Calculated properties

Crystal; System; Method; Remark; Result
F-43m phase of InAs with Ge-for-In substitution at 6.25% of the In positions (doping level 1.1×10²¹ cm⁻³); non-SOC calculation, ordered array of charge-neutral dopants, undoped r2SCAN+rVV10 cell parameters; HSE06 on r2SCAN geometries; this method missed its lab check; calculated carrier-induced bandgap shift at matched electron density (undoped host, uniform neutralising background) -0.055 eV
3C-SiC (F-43m) with Sb on 3.12% of the Si sites (1.5×10²¹ cm⁻³); periodic array of neutral dopants, at the undoped r2SCAN lattice, no spin-orbit coupling; LAK on r2SCAN geometries; the same calculation in HSE06 missed its lab check; "calculated carrier-induced bandgap shift at matched electron density (undoped host, uniform neutralising background) -0.051 eV; electron optical mass in the jellium-doped pure host at equal carrier density 0.377 mₑ; unscreened Drude plasma energy with the dopants replaced by jellium at the same free-electron density 2.35 eV"
vanadium-doped 2H-MoS2 (P63/mmc) at a doping level of 7.7×10²⁰ atoms/cm³ (4.17% Mo-site substitution); bulk layered host at its undoped r2SCAN+rVV10 lattice constants, regularly spaced neutral dopants, without spin-orbit effects; HSE06 on r2SCAN+rVV10 geometries; this method missed its lab check; "calculated ΔEg (undoped host, same hole density, jellium background) -0.056 eV; optical mass m_opt with the acceptors replaced by host atoms and jellium at the same hole count 0.774 mₑ; bare plasma frequency ωp of the pristine host at equal hole density in a uniform neutralising background 1.17 eV"
InGaZnO4 (space group R3m) doped with 3.1×10²¹ cm⁻³ Sc on 25% of the Zn sites; crystal with separate Ga and Zn layers, neutral dopants in a periodic supercell, undoped r2SCAN lattice parameters, without SOC; r2SCAN; the same calculation in HSE06 missed its lab check; "calculated carrier-induced bandgap shift at matched electron density (undoped host, uniform neutralising background) -0.003 eV; optical bandgap increase of the undoped host with as many excess electrons in a homogeneous neutralizing background 1.999 eV; electron optical mass in the jellium-doped pure host at equal carrier density 0.656 mₑ; unscreened Drude plasma energy with the dopants replaced by jellium at the same free-electron density 2.54 eV"
2H-MoS2 (P63/mmc) doped on the Mo site to Ta/(Ta + Mo) = 12.5% (2.3×10²¹ cm⁻³); bulk layered host at its undoped r2SCAN+rVV10 lattice constants, regularly spaced neutral dopants, without spin-orbit effects; TASK on r2SCAN+rVV10 geometries; "the same calculation in HSE06 missed its lab check; the band edge that is followed isn't the host's outermost in this method"; calculated ΔEg (undoped host, same hole density, jellium background) 0.017 eV
ZnO (P63mc) with Br on 6.25% of the O sites (2.6×10²¹ cm⁻³); periodic array of neutral dopants, at the undoped r2SCAN lattice, no spin-orbit coupling; HSE06 on r2SCAN geometries; this method missed its lab check; "calculated carrier-induced bandgap shift at matched electron density (undoped host, uniform neutralising background) -0.273 eV; optical bandgap increase of the undoped host with as many excess electrons in a homogeneous neutralizing background 1.819 eV; electron optical mass in the jellium-doped pure host at equal carrier density 0.531 mₑ; unscreened Drude plasma energy with the dopants replaced by jellium at the same free-electron density 2.62 eV"
tantalum-doped 2H-MoS2 (P63/mmc) at a doping level of 7.7×10²⁰ atoms/cm³ (4.17% Mo-site substitution); bulk layered host at its undoped r2SCAN+rVV10 lattice constants, regularly spaced neutral dopants, without spin-orbit effects; TASK on r2SCAN+rVV10 geometries; "the same calculation in HSE06 missed its lab check; the band edge that is followed isn't the host's outermost in this method"; calculated ΔEg (undoped host, same hole density, jellium background) 0.007 eV
SnO2 (P42/mnm) heavily doped with P to 1.7×10²¹ cm⁻³ (6.25% substitution of Sn); neutral dopants arranged periodically, fixed undoped r2SCAN cell, without spin-orbit interaction; r2SCAN; the same calculation in HSE06 missed its lab check; "calculated carrier-induced bandgap shift at matched electron density (undoped host, uniform neutralising background) -0.012 eV; optical bandgap increase of the undoped host with as many excess electrons in a homogeneous neutralizing background 1.813 eV; electron optical mass in the jellium-doped pure host at equal carrier density 0.453 mₑ; unscreened Drude plasma energy with the dopants replaced by jellium at the same free-electron density 2.29 eV"
F-43m phase of InAs with Be-for-In substitution at 6.25% of the In positions (doping level 1.1×10²¹ cm⁻³); non-SOC calculation, ordered array of charge-neutral dopants, undoped r2SCAN+rVV10 cell parameters; HSE06 on r2SCAN geometries; this method missed its lab check; "calculated ΔEg (undoped host, same hole density, jellium background) -0.011 eV; absorption-edge blueshift for the pristine host with as many holes and a uniform compensating background 0.585 eV; optical mass m_opt with the acceptors replaced by host atoms and jellium at the same hole count 0.478 mₑ; bare plasma frequency ωp of the pristine host at equal hole density in a uniform neutralising background 1.79 eV"
F-43m InAs host with carbon incorporated at 3.7% of the arsenic lattice positions (6.6×10²⁰ cm⁻³); non-SOC calculation, ordered array of charge-neutral dopants, undoped r2SCAN+rVV10 cell parameters; LAK on r2SCAN geometries; the same calculation in HSE06 missed its lab check; "calculated ΔEg (undoped host, same hole density, jellium background) 0.006 eV; absorption-edge blueshift for the pristine host with as many holes and a uniform compensating background 0.387 eV; optical mass m_opt with the acceptors replaced by host atoms and jellium at the same hole count 0.497 mₑ; bare plasma frequency ωp of the pristine host at equal hole density in a uniform neutralising background 1.35 eV"
InGaZnO4 (space group R3m) doped with 1.4×10²¹ cm⁻³ W on 11.1% of the Ga sites; non-SOC calculation, crystal with distinct Ga and Zn layers, ordered array of charge-neutral dopants, local symmetry Cs, undoped lattice constants from r2SCAN; LAK on r2SCAN geometries; "the same calculation in HSE06 missed its lab check; another form is close in energy, and other methods may prefer it"; "calculated carrier-induced bandgap shift at matched electron density (undoped host, uniform neutralising background) 0.017 eV; optical bandgap increase of the undoped host with as many excess electrons in a homogeneous neutralizing background 1.343 eV; electron optical mass in the jellium-doped pure host at equal carrier density 0.465 mₑ; unscreened Drude plasma energy with the dopants replaced by jellium at the same free-electron density 2.01 eV"
B-doped Ge (Fd-3m, 3.4×10²⁰ cm⁻³, 0.781 at.% substitutional B); periodic arrangement of neutral dopant atoms, undoped bulk r2SCAN cell dimensions, without spin-orbit coupling, E_CBM evaluated at L; r2SCAN; "the same calculation in HSE06 missed its lab check; the band edge that is followed isn't the host's outermost in this method"; calculated ΔEg (undoped host, same hole density, jellium background) 0.004 eV
F-43m InP host with cadmium incorporated at 3.7% of the indium lattice positions (7.3×10²⁰ cm⁻³); non-SOC calculation, ordered array of charge-neutral dopants, undoped r2SCAN+rVV10 cell parameters; r2SCAN; the same calculation in HSE06 missed its lab check; "calculated ΔEg (undoped host, same hole density, jellium background) 0.014 eV; absorption-edge blueshift for the pristine host with as many holes and a uniform compensating background 0.373 eV; optical mass m_opt with the acceptors replaced by host atoms and jellium at the same hole count 0.520 mₑ; bare plasma frequency ωp of the pristine host at equal hole density in a uniform neutralising background 1.39 eV"
F-43m InAs host with magnesium incorporated at 1.56% of the indium lattice positions (2.8×10²⁰ cm⁻³); non-SOC calculation, ordered array of charge-neutral dopants, undoped r2SCAN+rVV10 cell parameters; TASK on r2SCAN geometries; the same calculation in HSE06 missed its lab check; "calculated ΔEg (undoped host, same hole density, jellium background) 0.006 eV; absorption-edge blueshift for the pristine host with as many holes and a uniform compensating background 0.251 eV; optical mass m_opt with the acceptors replaced by host atoms and jellium at the same hole count 0.452 mₑ; bare plasma frequency ωp of the pristine host at equal hole density in a uniform neutralising background 0.920 eV"
F-43m SiGe host with bismuth incorporated at 0.926% of the germanium lattice positions (2.2×10²⁰ cm⁻³); ordered alloy, periodically repeated neutral dopants, lattice constants fixed at the undoped r2SCAN values, no SOC; LAK on r2SCAN geometries; the same calculation in HSE06 missed its lab check; "calculated carrier-induced bandgap shift at matched electron density (undoped host, uniform neutralising background) -0.001 eV; electron optical mass in the jellium-doped pure host at equal carrier density 0.319 mₑ; unscreened Drude plasma energy with the dopants replaced by jellium at the same free-electron density 0.968 eV"
Si (Fd-3m) with Al on 0.463% of the Si sites (2.3×10²⁰ cm⁻³); periodic array of neutral dopants, at the undoped r2SCAN lattice, no spin-orbit coupling; r2SCAN; the same calculation in HSE06 missed its lab check; "calculated ΔEg (undoped host, same hole density, jellium background) 0.005 eV; optical mass m_opt with the acceptors replaced by host atoms and jellium at the same hole count 0.333 mₑ; bare plasma frequency ωp of the pristine host at equal hole density in a uniform neutralising background 0.975 eV"
Zn-site-doped InGaZnO4 (R3m, Ge/(Ge + Zn) = 6.25 at.%, N_Ge = 7.7×10²⁰ cm⁻³); crystal with separate Ga and Zn layers, neutral dopants in a periodic supercell, undoped r2SCAN lattice parameters, without SOC; r2SCAN; the same calculation in HSE06 missed its lab check; "calculated carrier-induced bandgap shift at matched electron density (undoped host, uniform neutralising background) 0.000 eV; optical bandgap increase of the undoped host with as many excess electrons in a homogeneous neutralizing background 1.447 eV; electron optical mass in the jellium-doped pure host at equal carrier density 0.497 mₑ; unscreened Drude plasma energy with the dopants replaced by jellium at the same free-electron density 2.06 eV"
As-doped Ge (Fd-3m, 3.4×10²⁰ cm⁻³, 0.781 at.% substitutional As); periodic arrangement of neutral dopant atoms, undoped bulk r2SCAN cell dimensions, without spin-orbit coupling, E_CBM evaluated at L; HSE06 on r2SCAN geometries; "this method missed its lab check; the band edge that is followed isn't the host's outermost in this method"; calculated carrier-induced bandgap shift at matched electron density (undoped host, uniform neutralising background) -0.015 eV
ZnO:Ge (P63mc, [Ge] = 1.2×10²¹ cm⁻³, 2.78% of Zn sites); neutral dopants arranged periodically, fixed undoped r2SCAN cell, without spin-orbit interaction; LAK on r2SCAN geometries; the same calculation in HSE06 missed its lab check; "calculated carrier-induced bandgap shift at matched electron density (undoped host, uniform neutralising background) -0.022 eV; optical bandgap increase of the undoped host with as many excess electrons in a homogeneous neutralizing background 1.842 eV; electron optical mass in the jellium-doped pure host at equal carrier density 0.561 mₑ; unscreened Drude plasma energy with the dopants replaced by jellium at the same free-electron density 2.41 eV"
3C-SiC (F-43m) containing 1.5×10²¹ cm⁻³ of substitutional As_Si (3.12% of the Si sublattice); neutral dopants arranged periodically, fixed undoped r2SCAN cell, without spin-orbit interaction; TASK on r2SCAN geometries; the same calculation in HSE06 missed its lab check; "calculated carrier-induced bandgap shift at matched electron density (undoped host, uniform neutralising background) -0.045 eV; electron optical mass in the jellium-doped pure host at equal carrier density 0.346 mₑ; unscreened Drude plasma energy with the dopants replaced by jellium at the same free-electron density 2.45 eV"
InGaZnO4 (space group R3m) doped with 1.4×10²¹ cm⁻³ Sn on 11.1% of the Ga sites; crystal with separate Ga and Zn layers, neutral dopants in a periodic supercell, undoped r2SCAN lattice parameters, without SOC; HSE06 on r2SCAN geometries; this method missed its lab check; "calculated carrier-induced bandgap shift at matched electron density (undoped host, uniform neutralising background) -0.130 eV; optical bandgap increase of the undoped host with as many excess electrons in a homogeneous neutralizing background 1.257 eV; electron optical mass in the jellium-doped pure host at equal carrier density 0.443 mₑ; unscreened Drude plasma energy with the dopants replaced by jellium at the same free-electron density 2.06 eV"
P-substituted 3C-SiC (F-43m, 1.56% of the C sublattice, dopant concentration 7.6×10²⁰ cm⁻³); neutral dopants arranged periodically, fixed undoped r2SCAN cell, without spin-orbit interaction; HSE06 on r2SCAN geometries; this method missed its lab check; "calculated carrier-induced bandgap shift at matched electron density (undoped host, uniform neutralising background) -0.034 eV; electron optical mass in the jellium-doped pure host at equal carrier density 0.332 mₑ; unscreened Drude plasma energy with the dopants replaced by jellium at the same free-electron density 1.77 eV"
3C-SiC (F-43m) with Ga on 3.7% of the Si sites (1.8×10²¹ cm⁻³); periodic array of neutral dopants, at the undoped r2SCAN lattice, no spin-orbit coupling; TASK on r2SCAN geometries; the same calculation in HSE06 missed its lab check; "calculated ΔEg (undoped host, same hole density, jellium background) 0.049 eV; optical mass m_opt with the acceptors replaced by host atoms and jellium at the same hole count 0.682 mₑ; bare plasma frequency ωp of the pristine host at equal hole density in a uniform neutralising background 1.90 eV"
Ge (Fd-3m) with P on 1.85% of the Ge sites (8.1×10²⁰ cm⁻³); periodic array of neutral dopants, at the undoped r2SCAN lattice, no spin-orbit coupling, conduction band edge taken at L; r2SCAN; "the same calculation in HSE06 missed its lab check; the band edge that is followed isn't the host's outermost in this method"; calculated carrier-induced bandgap shift at matched electron density (undoped host, uniform neutralising background) -0.008 eV